Computed values

Li2C2 [Immm] / r2SCAN / shear modulus G: 30 GPa / E: 74 GPa
KZrO2 [R-3m] / r2SCAN / magnetization M: 0.00 μB per atom